Simulation summary

Compound	Space group	Case	Method	Remark	E_f [eV atom⁻¹]	measured
ordered Hf₁.₅Zr₀.₂₅Ti₀.₂₅Rh	I4mm, tetragonal	-	optB88-vdW	-	-0.62	-
ZrNiCuSi2	I-4m2	-	HSE06	-	-0.72	-
Zr₂VGaN	Cmc2₁, orthorhombic	-	PBEsol	-	-0.96	-
NbNi₂	P6/mmm, hexagonal	-	BEEF-vdW	-	-0.15	-
Ni₂AuZn₃	P4/mmm, tetragonal	-	MACE-MPA-0 (machine-learned potential)	doubtful: it relaxed to a cell whose proportions differ from the given one's by over 8%	-0.23	-
idealized high-cristobalite GaPO₄	-	-	PBEsol	-	-2.10	GaPO4 (trigonal, P3121): formation enthalpy -1413 kJ/mol, or -2.441 eV/atom
RbInSnBr₆	P312, trigonal	-	PBEsol	-	-1.16	-
HfNbTi₂C₄	P2/m, monoclinic	-	PBEsol	-	-0.87	-
Zr3Si	I4/mmm	-	N12	-	-0.43	Zr3Si (P42/n): formation enthalpy -52 kcal/mol, or -0.564 eV/atom (single crystal, 298.15 K)
SrGa₂S₄	I422, tetragonal	-	PBEsol	-	-1.19	-
CsMgAuSeS	C2/m, monoclinic	-	r2SCAN	-	-1.19	-
WRh₂Cu	I4/mmm, tetragonal	-	PET-OMat-S (machine-learned potential)	-	-0.15	-
Ga₂B₂AsSb₃	R3m, rhombohedral	-	MACE-MPA-0 (machine-learned potential)	-	0.18	-
KCuS	Pnma, orthorhombic	-	PET-OMAD-S (machine-learned potential)	-	-0.73	-
Mg₄ZnCu₃	P4/mmm, tetragonal	-	PBEsol	-	-0.06	-
AuCu4Sn3	Pmm2	-	LDA	-	0.08	-
ordered Ga₀.₈Al₀.₂As₀.₂Sb₀.₈	R3m, rhombohedral	-	PBEsol	-	-0.14	-
CsC₈	P6/mmm, hexagonal	-	PBEsol	-	-0.10	CsC8 (phase not stated): formation enthalpy -84.5 kJ/mol (from graphite and excess metal)
ordered NaMgSb₀.₅As₀.₅	P4/nmm, tetragonal	2 + 2 superlattice	r2SCAN+rVV10	-	-0.70	-
ordered Ba₂ZnAs₁.₅P₀.₅	Cm, monoclinic	-	rSCAN	doubtful: it includes the strain energy of another functional's geometry	-1.13	-
ordered Cs₀.₇₅Rb₀.₂₅I	Cmmm, orthorhombic	-	PET-OMat-S (machine-learned potential)	-	-1.66	-
HfTi₂Cu₃	P3̄m1, trigonal	-	PET-OMat-S (machine-learned potential)	-	-0.07	-
ZnHfO₃	R3c, rhombohedral	-	r2SCAN+D3(BJ)	-	-2.89	-
TiTaNbRh	F4̄3m, cubic	-	r2SCAN	-	-0.36	-
Al₃Co₄Si₄	I4̄3m, cubic	-	HSE06	doubtful: it includes the strain energy of another functional's geometry	0.04	-
Mg₃In₂O₆	R3m, rhombohedral	-	PBEsol+D3(BJ)	-	-2.23	-
Sn₄ZrS₄Se₆	P3m1, trigonal	-	PET-OMAD-S+D3(BJ) (machine-learned potential)	-	-0.65	-
TaRu₄Al₃	Pmmm, orthorhombic	-	r2SCAN	-	-0.74	-
MnNi7	Fm-3m	-	TM	doubtful: it includes the strain energy of another functional's geometry	-0.06	-
CaZn2Ag2	I4/mmm	-	MS-B86bl	-	-0.21	-
Cu₃SbS₄	P4̄3m, cubic	-	optPBE-vdW	-	-0.33	Cu3SbS4 (I-42m): formation enthalpy -200 kJ/mol (298 K, EMF)
TiSTe	P-6m2	-	LDA	doubtful: it includes the strain energy of another functional's geometry	-0.90	-